DFT results

LAK on r²SCAN geometries gives an In atom (bonded to 5 O; 2.78 Å from the defect) at an O vacancy holding two H (charge +2; as one H on metal and a hydroxyl; the missing O was bonded to 2 In, 1 Ga and 1 Zn; nearest metals Ga at 1.9 Å, In at 2.2 Å, In at 2.6 Å, Zn at 2.6 Å and Zn at 3.5 Å) in low-density a-InGaZnO₄ model with ρ = 4.75 g·cm⁻³ (remark: such values missed their lab check, which had only other elements; a learned potential made the glass) a ¹¹⁵In quadrupolar coupling constant C_Q of 174 MHz.